Calculated properties

Crystal; Space group; Case; Method; Result
RuNiCu; Fmm2, orthorhombic; -; PBE; E_form 0.29 eV per atom
Pt₃Zn₅; Pmm2, orthorhombic; -; PBE; E_form -0.37 eV per atom
CdZnSe₂; I4̄2d, tetragonal; -; Stillinger-Weber (force field); average volume per atom 25.1 Å3/atom
Cu2SiO4; I41/amd; +1.6% biaxial strain in the (001) plane; PBE; magnetic moment 0.27 μB per atom
C16 Zr₂Ni; I4/mcm, tetragonal; (001)-plane biaxial strain: +1.6%, cell clamped out of plane; BLYP; "electronic density of states near the Fermi level (within about 0.2 eV) 1.233 states/eV per atom; energy difference ΔE with respect to the unstrained lattice 8.338 meV per atom; average in-plane stress (tensile positive) 4.102 GPa"
TiNbAlC; P-3m1; +1.2% uniaxial strain along [0001]; PBE; average volume per atom 14.4 Å3/atom
MgMnSe₂; P4̄m2, tetragonal; -; PBE; "Hill shear modulus 14.96 GPa; Young's modulus (Voigt–Reuss–Hill average) 40.53 GPa; highest phonon frequency at q = 0 for the cell used in the calculation 279.5 cm⁻¹; maximum spin magnetic moment on a single atom 4.075 μ_B; polycrystalline Poisson's ratio ν (Hill average) 0.355; polycrystalline longitudinal sound velocity 4.170 km/s"
K₂Br₃; R3̄c, rhombohedral; pressurized to 8 GPa; PBEsol; dilatation ΔV/V -28.06 %
Nb₂Mo; P3̄m1, trigonal; -; optB88-vdW; theoretical band-gap energy 0.00 eV
Zr₃Al₃C₅; P6₃/mmc, hexagonal; uniaxial strain ∥ [11̄00]: -0.5%; PBE; mean lateral strain ε_lat 0.106 %
KLiNb₂O₆; R32, rhombohedral; pressurized to 16 GPa; PBE; theoretical minimum direct energy gap 2.268 eV
TiTaAl₂; C2/m, monoclinic; uniaxial strain ∥ [010]: +0.75%; r2SCAN; average volume per atom 16.3 Å3/atom